GGA-PBEsol run on BaGa2 (Fd-3m, No. 227) finished: enthalpy of formation = -0.44 eV atom⁻¹
RPA@r2SCAN run on ScRhPtIn (I-4m2) finished: enthalpy of formation = -0.94 eV atom⁻¹
HSE run on Mg5InSi (P4/mmm, No. 123) (remark: doubtful: it includes the strain energy of another functional's geometry) finished: enthalpy of formation = -0.04 eV atom⁻¹
vdW-DF2 run on ZrPtSe3Te (P3m1, No. 156) finished: enthalpy of formation = -0.84 eV atom⁻¹
optB86b-vdW run on Sr2Al3Ge (P-6m2, No. 187) (remark: doubtful: it includes the strain energy of another functional's geometry) finished: enthalpy of formation = -0.39 eV atom⁻¹
AM05 run on In3GaAl2As6 (P3m1) (remark: doubtful: it includes the strain energy of another functional's geometry) finished: enthalpy of formation = -0.27 eV atom⁻¹
r²SCAN run on Ga3AlBSb5 (Imm2, No. 44) finished: enthalpy of formation = -0.03 eV atom⁻¹
rVV10 run on SnVS3Se (P3m1) finished: enthalpy of formation = -0.43 eV atom⁻¹
r²SCAN run on SnHg3ZnTe5 (R3m, No. 160) finished: enthalpy of formation = -0.20 eV atom⁻¹
r²SCAN run on Hf2ZrPt3Zn3 (Amm2, No. 38) finished: enthalpy of formation = -0.89 eV atom⁻¹
PET-OMat-S (machine-learned potential) run on GeSi13 (R3m, No. 160) finished: enthalpy of formation = 0.00 eV atom⁻¹
r2SCAN+SOC run on Cu2SiSe3 (Imm2, No. 44) finished: enthalpy of formation = -0.34 eV atom⁻¹
OFR2 run on β′-AuZn finished: enthalpy of formation = -0.20 eV atom⁻¹ [measured: formation enthalpy = -46.1 kJ/mol (298 K)]
DFT-LDA run on Cs2SrMnI6 (Fm-3m, No. 225) (remark: doubtful: it includes the strain energy of another functional's geometry) finished: enthalpy of formation = -1.44 eV atom⁻¹
RPA@PBEsol run on CoNi5Al2 (I4/mmm, No. 139) (remark: doubtful: it includes the strain energy of another functional's geometry) finished: enthalpy of formation = -0.35 eV atom⁻¹
WC run on CsRbZn2P2 (P-3m1, No. 164) (remark: doubtful: it includes the strain energy of another functional's geometry) finished: enthalpy of formation = -0.42 eV atom⁻¹
MACE-MPA-0 (machine-learned potential) run on LiAgO2 (C2/m, No. 12) finished: enthalpy of formation = -0.89 eV atom⁻¹
SOGGA run on ScZr2N3 (P-3m1) finished: enthalpy of formation = -2.03 eV atom⁻¹
rev-vdW-DF2 run on Hg2Zn3S4Se (Imm2, No. 44) finished: enthalpy of formation = -0.61 eV atom⁻¹
WC run on Cs5RbAu2Br4 (C2, No. 5) (remark: doubtful: it includes the strain energy of another functional's geometry) finished: enthalpy of formation = -1.29 eV atom⁻¹
GGA-PBEsol run on MoIrGe (F-43m, No. 216) finished: enthalpy of formation = -0.11 eV atom⁻¹
GGA-PBEsol run on LaPbO2Br (I4mm) finished: enthalpy of formation = -2.32 eV atom⁻¹
PET-OMat-S (machine-learned potential) run on CsRbLi2Br2Cl2 (Amm2) finished: enthalpy of formation = -1.90 eV atom⁻¹
HSE run on RbKF2 (R-3m, No. 166) finished: enthalpy of formation = -2.77 eV atom⁻¹
PET-OMat-S (machine-learned potential) run on Ni5In (Cmmm, No. 65) finished: enthalpy of formation = -0.02 eV atom⁻¹
HSE run on PdAuCu2 (R3m) finished: enthalpy of formation = -0.05 eV atom⁻¹
HSE run on Mn5S4Se (Cm) (remark: not the ground state) finished: enthalpy of formation = -1.12 eV atom⁻¹
RPA@r2SCAN run on RbTaSe2 (P-6m2, No. 187) finished: enthalpy of formation = -1.05 eV atom⁻¹
r2SCAN+SOC run on SrIn2 (I41/amd) finished: enthalpy of formation = -0.53 eV atom⁻¹
r²SCAN run on YAgAu2 (I4/mmm, No. 139) finished: enthalpy of formation = -0.65 eV atom⁻¹
mBEEF run on Rb2NaAlF6 (P-3m1, No. 164) finished: enthalpy of formation = -3.37 eV atom⁻¹
MS-B86bl run on PtIrNi2Al4 (Pmm2, No. 25) finished: enthalpy of formation = -0.84 eV atom⁻¹